compound	space group	system	theory	remark	result
SiC (silicon carbide)	P6<sub>3</sub>mc, #186	nitrogen substituting for silicon at a double Shockley-type stacking fault on (0001), (6,2) in Zhdanov notation,, 4H polytype, Zhdanov notation read towards the Si face, charge state +1, referenced to its bulk cubic site on the lower-energy side of the polar fault	HSE06 on r2SCAN geometries (VASP)	not checked against measurements; uncertain by about 0.01 eV from the potential step across the fault	site energy (0.9 Å from the fault's middle towards the anion face, in cubic stacking) 0.113 eV; site energy (1.6 Å from the fault's middle towards the cation face, in cubic stacking) 0.182 eV; site energy (3.5 Å from the fault's middle towards the anion face, in cubic stacking) 0.054 eV
Ge (germanium)	Fd-3m, #227	P replacing Ge at the coherent twin interface with (111) twin plane, defect charge 0, associated carrier present (high-doping regime), vs. its site in the bulk	HSE06 on r2SCAN geometries (VASP)	not checked against measurements; the cell has little or no gap	site energy (1.2 Å from the fault's middle, in hexagonal stacking) -0.031 eV; site energy (2.1 Å from the fault's middle, in cubic stacking) -0.037 eV